MnWO4 (P2/c) by PBE+U -> highest phonon at Γ with LO-TO splitting 858 cm⁻¹